DFT results

LiYMgTeO6 in P2_1, #4 (non-spin-polarized) was studied in DFT (r2SCAN), where its E_form equals -2.46 eV/atom.
CsTiVF6 in Imma, #74 was studied in derived from displacements and Berry phases for the dielectric response (r²SCAN+U), where its wavenumber of the lowest infrared-active vibration equals 25 cm^-1.
Within r²SCAN+rVV10, half-Heusler TiPdSn is found to have a ρ of 7.80 g/cm^3, an energy above the convex hull of competing phases of -83 meV atom⁻¹ and an atomization energy per atom of 4.92 eV/atom.
Within DFT (r2SCAN), Mg3Rh3Sn in R-3m, #166 is found to have a magnetization M of 0.00 Bohr magnetons per atom.
Nb3Te4Se2 in C2/m, #12 was studied in r²SCAN+rVV10, where its E_form equals -0.69 eV/atom.
Na2CrO4 in Cmcm (temperature: 300) was studied in Boltzmann equation in the hybrid HSE06, where its HSE06-BTE average phonon linewidth normalized by frequency at room temperature equals 15.64 %.
MgHf4N5 (310) in I4/m, #87 was studied in DFT (r2SCAN), where its work function Φ equals 1.94 eV.
PbVO3 in P4mm (temperature: 300, mass of: Pb, mass: 51.0) was studied in Boltzmann equation in r²SCAN+U, with Pb's mass set to 51, where its mean relative phonon linewidth at room temperature (BTE, r2SCAN+U, one element's mass changed) equals 1.60 %, its coherence fraction κC/κL at room temperature (r2SCAN+U, BTE, one element's mass changed) equals 2.00 %, its 4ph share of the total scattering rate of heat-carrying phonons at room temperature (r2SCAN+U phonon BTE, mass substitution on one element) equals 6.0 % and its mean free path above which phonons carry half of the heat at room temperature (Boltzmann transport equation, r²SCAN+U, altered mass for one element) equals 34.1 nm.
Rb2TiTeO6 in R3, #146 was studied in hybrid DFT (HSE06), where its computed direct gap Eg^dir equals 3.95 eV.
Hf5Ga2C3 in R-3m, #166 was studied in DFT (r2SCAN), where its frequency of the softest optical mode at the Brillouin-zone center equals 49 cm^-1 and its maximum zone-center phonon frequency without the nonanalytic correction equals 623 cm^-1.
Within r²SCAN+DMFT at 600 K with a fixed double counting, paramagnetic, from the conductivity under 0.5 eV, FeGa in P4/mmm, #123 is found to have a plasma energy ħω_p from σ1(ω) below 0.5 eV in dynamical mean-field theory of 4.08 eV.
Within DFT (r2SCAN), Ag2CdSiS4 in Pc, #7 (temperature: 300) is found to have a highest principal lattice thermal conductivity (LTC) at room temperature from an r2SCAN phonon BTE calculation of 0.56 W/mK, an isotopically pure average lattice thermal conductivity at room temperature (r2SCAN, BTE) of 0.51 W/mK, a τ_4ph⁻¹/τ_tot⁻¹ for heat-carrying modes (r2SCAN-BTE, T = 300 K) of 26.8 %, a r2SCAN BTE mean free path Λ50 at 50% thermal conductivity accumulation at room temperature of 20.5 nm, an a-axis lattice thermal conductivity at room temperature (r2SCAN, phonon BTE) of 0.48 W/mK and a κph(300 K) parallel to b from the Peierls–Boltzmann equation at the r²SCAN level of 0.48 W/mK.
Within r²SCAN's bands fitted to HSE06's (with spin-orbit coupling), BaZn(CO3)F2 in P6_3/m, #176 is found to have a HSE06+SOC band gap of the bands used of 7.14 eV.
YPtAl in Pnma, #62 was studied in DFT (r2SCAN), where its magnetization M equals 0.00 Bohr magnetons per atom.
Within DFT (r2SCAN), Zr2Se3 in C2/m is found to have a hyperbolic window width ΔE of 0.00 eV, a chroma of 8, a L* colour parameter of 55, an a* of 8, a colour coordinate b* of -3 and a minimum plasma energy over polarizations of 2.97 eV.
lithium tetrathiophosphate in I-42m, #121 was studied in DFT (r2SCAN), where its cell volume per atom equals 19.6 Å³/atom.
BiGeTe3 in R-3, #148 (temperature: 600, bands: hse06, carriers: electrons, doping: 19) was studied in AMSET without the carriers' screening of phonons (r²SCAN's bands fitted to HSE06's, with spin-orbit coupling), where its electron mobility at 600 K (AMSET) equals 280 cm²/Vs, its AMSET electron mobility along the second-best axis at 600 K equals 384 cm²/Vs, its ratio of POP to total scattering rate for electrons in the pristine crystal at T = 600 K equals 94 %, its polar optical phonon scattering rate of electrons in the pure crystal at 600 K equals 48.3 per ps, its AMSET-calculated mobility at 600 K for an electron concentration of 10¹⁹ cm⁻³ equals 162 cm²/Vs and its n-type electrical conductivity from AMSET at a carrier density of 10¹⁹ cm⁻³ and T = 600 K equals 260 S/cm.
Within r²SCAN+rVV10, Tl2Sb3Te6 in R-3m is found to have an ωp (E ∥ a) of 2.49 eV, an intraband plasma frequency for b-axis polarisation of 2.49 eV, an unscreened plasma frequency along c of 2.04 eV and an intraband plasma frequency maximised over crystal directions of 2.49 eV.
Within MPB, on r²SCAN with the gap of HSE06, Sr3Zr2O7 in Cmcm, #63 is found to have a minimum wavelength for anomalous GVD in a waveguide of 612 nm.
Within DFT (r2SCAN), cadmium orthosilicate in R-3, #148 is found to have a cell volume per atom of 14.2 Å³/atom.
KZn4P3 (10-14) in R-3m, #166 was studied in r²SCAN+rVV10, where its surface energy per unit area equals 0.51 J m⁻².
MgCdSe2 in Pna2_1, #33 (temperature: 300) was studied in Boltzmann equation in the hybrid HSE06, where its HSE06-BTE ⟨κl⟩ at room temperature equals 5.26 W/mK, its HSE06 Boltzmann-transport lattice thermal conductivity κl along the poorest-conducting direction at room temperature equals 4.97 W/mK, its ratio of largest to smallest principal lattice thermal conductivity at room temperature from the phonon Boltzmann equation at the HSE06 level equals 1.16, its HSE06-BTE average phonon linewidth normalized by frequency at room temperature equals 1.03 % and its κC/(κP + κC) at room temperature (phonon BTE, HSE06) equals 1.77 %.
Within DFT (r2SCAN), Zr3NbC in C2/m is found to have a shear modulus of elasticity of 67 GPa and an elastic modulus of 173 GPa.
Ti7Sn3O20 in Cmmm, #65 was studied in hybrid DFT (HSE06), where its computed direct gap Eg^dir equals 3.30 eV and its computed band gap in the presence of spin-orbit coupling equals 3.30 eV.
Y4In2O in P2_1/m, #11 was studied in DFT (r2SCAN), where its shear modulus of elasticity equals 30 GPa and its elastic modulus equals 76 GPa.
4H-Ag in P63/mmc was studied in isotropic Eliashberg theory in r²SCAN, where its r2SCAN superconducting transition temperature from isotropic Eliashberg theory including any spin-orbit correction equals 0.0 K.
Pr2Dy3Si4 in P2_1/c, #14 was studied in DFT (r2SCAN), where its ρ equals 6.68 g/cm^3, its energy above the convex hull of competing phases equals -29 meV atom⁻¹ and its DOS at EF equals 0.66 per eV per atom.
orthorhombic calcium zirconium trioxide in Pnma, #62 was studied in DFT (r2SCAN), where its computed direct gap Eg^dir equals 4.58 eV.
NdZnSbO in P4/nmm, #129 was studied in HSE06 with spin-orbit coupling where it matters, at 300 K (remark: without spin-orbit coupling), where its density of states effective mass for electrons mde with the HSE06 hybrid functional equals 0.29 m0.
Within DFT (r2SCAN), BaSrV4N8 in P-31m, #162 is found to have an a-axis lattice thermal conductivity at room temperature (r2SCAN, phonon BTE) of 7.04 W/mK, a κph(300 K) parallel to b from the Peierls–Boltzmann equation at the r²SCAN level of 7.04 W/mK, a lattice thermal conductivity κL in the c direction at room temperature from the phonon BTE with the r2SCAN functional of 2.64 W/mK, a r2SCAN BTE mean free path Λ50 at 50% thermal conductivity accumulation at room temperature of 35.9 nm, an isotopically pure average lattice thermal conductivity at room temperature (r2SCAN, BTE) of 5.59 W/mK and a τ_4ph⁻¹/τ_tot⁻¹ for heat-carrying modes (r2SCAN-BTE, T = 300 K) of 4.8 %.
Hf5MnZn4 in P4/mmm, #123 was studied in DFT (r2SCAN), where its bulk modulus B equals 133 GPa.
Rb5AuI4 in I4/mmm, #139 was studied in hybrid DFT (HSE06), where its computed direct gap Eg^dir equals 3.52 eV.